amorphous Ga2O3, O atom (bonded to 3 Ga at 1.82 to 1.98 Å) (the higher in coupling of 2 such), defect-free, quenched sample 4 / r2SCAN with semicore states (remark: such values missed their lab check; a learned potential made the glass) / quadrupole coupling C_Q of ¹⁷O: 5.48 MHz
Ta2C (P-3m1), Al migration by the vacancy mechanism, on Ta's site, paired with a vacancy of Ta / DFT-r2SCAN (remark: this method missed its lab check) / activation energy of diffusion at a fixed vacancy concentration: 2.90 eV
gas-phase reaction Mo(NMe2)4 → MoH(NMe2)3 + MeN=CH2 / PBE0-D3(BJ) (remark: not checked against measurements; a ground state's spin is unsure) / reaction enthalpy at 298 K: 180.9 kJ/mol / reaction entropy at 298 K and 1 bar: 216 J/(mol K)
bulk NiCl2 (R-3m), etch reaction NiCl2(s) + 2 H(Me2amd)(g) → Ni(Me2amd)2(g) + 2 HCl(g) (Me2amd = N,N'-dimethylacetamidinate) / r2SCAN+rVV10 / overall reaction energy per atom removed: 2.93 eV
F_O in amorphous In-Ga-Zn-O (In:Ga:Zn = 1:3:6), at an O site originally bonded to Ga at 1.82 Å, Ga at 1.83 Å, Zn at 1.98 Å / DFT-r2SCAN (remark: a learned potential made the glass; not checked against measurements; one site in one model) / reaction energy of filling the O vacancy (negative if favourable) (from ½F2, charge 0 when empty and +1 when filled, Fermi level at the conduction band minimum): -3.97 eV / reaction energy of filling the O vacancy (negative if favourable) (from ½F2, charge +2 when empty and +1 when filled, Fermi level at the conduction band minimum): -4.78 eV
hexagonal BN, interstitial Ru atom, in the growth that favours it most, with chemical potentials relative to the elements of 0 eV for Ru / r2SCAN+rVV10 with HSE06 band edges (remark: a lower state may be missing; not checked against measurements) / formation energy with Fermi level at valence band top (charge +1): 2.20 eV / formation energy with Fermi level at valence band top (charge 0): 4.90 eV / formation energy with Fermi level at valence band top (charge -1): 9.51 eV / formation energy with Fermi level at valence band top (charge -2): 14.42 eV / formation energy with Fermi level in mid gap: 4.90 eV
clean Mo(110), ordered monolayer of the phosphonic acid C4H11O3P (R-PO(OH)2 → RPO3H* + ½ H2, R = butyl), 3.58 molecules per nm², 1 per cell / rev-vdW-DF2 (remark: this kind of calculation missed its lab check; such tilts were far too large) / tilt of the tails from the surface normal: 48 degrees
gaseous Co(MeCp)H⁺, triplet, rearranged, cation of: hydrido(methylcyclopentadienyl)cobalt / ωB97X-D3(BJ) / Hirshfeld charge on the Co atom: 0.49 e / Hirshfeld spin population on the Co atom: 1.94
oxygen vacancy with incorporated sulfur near the interface between amorphous Al₂O₃ and the amorphous InGaZnO₄ beneath it, 0.4 Å into the amorphous Al2O3 from interface 2 / DFT-HSE06 (remark: one site in one model; a nearby site is lower; a lower state of another sort isn't counted; includes a wider rearrangement of the stack; not checked against measurements) / binding energy (positive if bound) relative to a free S atom (charge +1 before and after): 2.74 eV
BaAg₅ (No. 191) / DFT-PBEsol / lattice constant a: 5.7503 Å / lattice constant c: 4.5452 Å; vs experiment: a = 5.71, c = 4.64 Å (D2d)
elementary step SiHF₂* + * → SiF₂* + H* on W(110) / r2SCAN+rVV10//rev-vdW-DF2 (remark: the same calculation in rev-vdW-DF2 missed its lab check) / activation barrier from the adsorbed reactant: 0.08 eV
oxygen interstitial (O_i) in a-In-Ga-Zn-O with In:Ga:Zn = 1:4:1, at a site where it rests at charge 0 as a peroxide ion, with O bonded to Ga at 1.92 Å, Ga at 1.95 Å, and O bonded to Zn at 2.07 Å, In at 2.25 Å / DFT-HSE06 (remark: a learned potential made the glass; not checked against measurements, and a related check on crystals missed; a single hole may be bound too weakly; one site in one model) / transition level below conduction band (0/-1): 1.18 eV / transition level below conduction band (-1/-2): 1.55 eV / transition level above valence band (0/-1): 2.02 eV / transition level above valence band (-1/-2): 1.64 eV
Zn(C₂H₅)₂Cl(a) → Zn(C₂H₅)Cl(a) + C₂H₅(a) on the ruthenium (0001) surface / rev-vdW-DF2 (remark: this method missed its lab check; a reactant or product has no intact minimum; further bonds break past the saddle) / activation barrier from the adsorbed reactant: 0.06 eV
gaseous Rh(PH3)⁺, triplet, cation of: (phosphine)rhodium / PBE0-D3(BJ)//ωB97X-D3(BJ) (remark: the singlet is spin-contaminated, so the true gap is probably about twice this) / electronic energy of the singlet relative to the triplet: 0.29 eV
gas-phase ion-pair formation e⁻ + ZnMe(OSiMe3) → ZnMe⁺ + OSiMe3⁻ + e⁻ / r2SCAN-D4//ωB97X-D3(BJ) (remark: not checked against measurements) / thermochemical threshold energy at 0 K: 9.10 eV
β-Ga₂O₃ (C2/m) with 2.78% S occupancy of the O sublattice (N_S = 1.6×10²¹ cm⁻³), periodic array of neutral dopants, site beside 3 Ga (1 of them tetrahedral), at the undoped r2SCAN lattice, no spin-orbit coupling / LAK on r2SCAN geometries (remark: not checked against measurements; the valence band edge is ill-defined) / theoretical mean energy of the impurity band in the gap (above the valence band edge): 0.29 eV / theoretical bottom of the impurity band in the gap (above the valence band edge): 0.12 eV / theoretical top of the impurity band in the gap (above the valence band edge): 0.43 eV / filling of the impurity band in the gap: 100 % / share on S of the impurity band in the gap: 30 % / share on S's neighbors of the impurity band in the gap: 6 %